1. silver telluride (Ag3Te2) [No. 113]: HSE03 calculated band gap 0.00 eV
2. Y2ScInN4 [Pmm2], As substituting for N (next to 3 In, 2 Sc and 1 Y), 1 in 16: r2SCAN+SOC (remark: doubtful: it includes the strain energy of another functional's geometry) ΔE_sub 2.46 eV
3. CsGaBr4 [Pnma], (100) surface, 6.1 Å film: HSE12 valence band maximum below the vacuum level 8.03 eV
4. Ca2Pt3Cu [R-3m], neutral Ca-on-Pt antisite, 24-atom cell: DFT (r2SCAN) average outward displacement of the defect's nearest neighbors 0.087 angstrom, maximum host-atom displacement 0.152 angstrom
5. HfIn2SiO7 [No. 8]: MACE-MPA-0 (machine-learned potential) (remark: doubtful: the cell and its end members may not have kept one structure) alloy formation enthalpy from the C2/m parent compounds In2Hf2O7 and In2Si2O7 4.293 meV per atom
6. rocksalt gallium nitride [No. 225], Cl_N, site fraction 1/27: SCAN+rVV10 (remark: doubtful: it includes the strain energy of another functional's geometry) ΔE_sub 3.38 eV
7. ordered Si1.5Ge0.5C(100) slab [No. 31], 9.3 Å thin film: vdW-DF3-opt2 calculated band gap 0.23 eV
8. barium copper arsenide (BaCuAs) [No. 109], (100) facet, 11.0 Å thin film: r2SCAN+D3(BJ)+SOC (remark: doubtful: it includes the strain energy of another functional's geometry) surface formation energy 1.09 J/m²
9. Y-Cu-Ga compound YCu3Ga2 [No. 65], Ag_Cu (8-fold site), site fraction 1/18: DFT (PBEsol) DOS near EF (about ±0.4 eV) 0.369 states/eV per atom
10. lanthanum yttrium thallium sulfide (LaYTl2S4) [No. 10], neutral Tl_La, 32-atom host supercell: DFT (r2SCAN) average outward displacement of the defect's nearest neighbors -0.087 angstrom, maximum host-atom displacement 0.103 angstrom
11. ScZr4N4 [I4/m], O substituting for N, 1 in 16: DFT (PBEsol) DOS near EF (about ±0.4 eV) 0.373 states/eV per atom
12. Ca-Mg-Au compound CaMgAu2 [No. 166]: HSEsol calculated band gap 0.00 eV